Relaxed structures from a DFT study of an SnS-type monolayer of SnSe

They can include metastable forms, forms that only their symmetry keeps from distorting, and reference structures, such as a clean host or a free molecule. Many lattices were held, and may come from another functional.

A free-standing sheet (2 Se and 2 Sn atoms), relaxed in r2SCAN+rVV10:
4
Lattice="4.4813 0 0 0 4.1758 0 0 0 17" pbc="T T F"
Se 1.147 0 6.794
Sn 2.673 2.088 7.702
Sn 4.455 0 9.298
Se 1.5 2.088 10.206

A free-standing sheet (2 Se and 2 Sn atoms), relaxed in r2SCAN:
4
Lattice="4.6086 0 0 0 4.158 0 0 0 17" pbc="T T F"
Se 1.2 0 6.801
Sn 2.731 2.079 7.727
Sn 4.6 0 9.273
Se 1.522 2.079 10.199

A free-standing sheet (2 Se and 2 Sn atoms), relaxed in PBEsol:
4
Lattice="4.2364 0 0 0 4.2372 0 0 0 17" pbc="T T F"
Se 1.008 0 6.802
Sn 2.563 2.119 7.616
Sn 4.176 0 9.384
Se 1.495 2.119 10.198

A free-standing sheet (2 Se and 2 Sn atoms), relaxed in LDA:
4
Lattice="4.1974 0 0 0 4.1981 0 0 0 17" pbc="T T F"
Se 0.987 0 6.823
Sn 2.553 2.099 7.605
Sn 4.124 0 9.395
Se 1.493 2.099 10.177
